Calculated properties

| Formula | Space group | Case | Theory | Remark | Result |
|---|---|---|---|---|---|
| ZrS₂ | P3̄m1, #164 | 1T, tensile strain along [0001] with all other stresses allowed to relax | r²SCAN+rVV10 | - | smallest Christoffel matrix eigenvalue ρv² over all directions at 8.8% tensile strain 1.3 GPa |
| V adatom on bare AlN(101̄0) | - | - | DFT (PBEsol) | the same calculation in r2SCAN+rVV10 missed its lab check on barriers; assumes that the spin changes freely along the path | Ea for hopping along the fast-diffusion direction 0.854 eV; adatom migration barrier for hopping in the second most favourable direction 2.286 eV |
| Si₃H₈* → SiH₃SiH₂SiH₂* + H* on Cl-precovered, Si-terminated tetragonal WSi₂(112) (8.0 Cl/nm²) | - | periodic surface cell of 1.24 square nanometres | harmonic transition-state theory on optB88-vdW//rev-vdW-DF2 | the same calculation in rev-vdW-DF2 missed its lab check on clean surfaces' barriers; the surface itself rearranges; the layer rearranges into a lower form than its reference; the layer has a lower arrangement that the search missed; counts from the reactant's rearranged layer; the top may be too high, as its layer is in a higher form than the reactant's; may include a further rebuilding of the surface | log10(k1/s⁻¹), forward step, T = 200 °C 0.7; log10(k1/s⁻¹), forward step, T = 300 °C 2.4; log10(k1/s⁻¹), forward step, T = 400 °C 3.6 |
| diffusion of C along the Rh(111)–TaN(0001) coincidence boundary, with Ta-terminated WC-type TaN | - | lattices matched 16:13 by surface cells, in-plane rotation 13.9°, TaN lattice strained to fit by 1.5% and 1.5% | RPBE | the same calculation in r2SCAN missed its lab check; an idealized interface; metastable, as the host can rebuild around the defect | substitutional carbon energy relative to the most stable carbon state there 1.77 eV |
| TiSi₂ | Cmcm, #63 | C49, axes ordered a < c < b, [001] uniaxial tension, transverse and shear stresses relaxed | r2SCAN meta-GGA | - | interatomic distance for the most elongated Si–Si neighbor pair under 12.5% tensile strain 2.634 Å |
| HfC | Fm3̄m, #225 | lithium diffusing by the vacancy mechanism, Hf-site substitutional–vacancy pair, vacancy also on the Hf site | r2SCAN meta-GGA | - | QTAIM charge of Li in the ground-state configuration 0.86 e; local magnetic moment on Li in the most stable configuration 0 Bohr magnetons; defect relaxation volume in the ground state -3.8 Å3; minimum Li-C distance in the ground state 2.22 Å |
| a single Au adatom at an A step (with a square microfacet) of Zr(0001) | - | - | transition-state theory on r²SCAN+rVV10 with PBEsol's prefactor | this method missed its lab check on barriers; the slab's magnetism may be an artefact | terrace hopping rate per path at 25 °C 2.1e+09 s⁻¹; terrace hopping rate per path at 100 °C 7.6e+09 s⁻¹; terrace hopping rate per path at 250 °C 3.4e+10 s⁻¹ |
| rutile SnO₂ | P4₂/mnm, #136 | Ga_Sn–Ga_Sn center, charge -1, spin 1/2, about Cs symmetry, nucleus: Sn with 6 O at 2.04 to 2.18 Å, 2.18 Å from the atom with the most spin | HSE06 hybrid DFT | the isotropic part lacks core polarization | ¹¹⁹Sn isotropic hyperfine parameter 148 MHz; anisotropic part (A∥ − a)/2 of the ¹¹⁹Sn hyperfine interaction 7.64 MHz |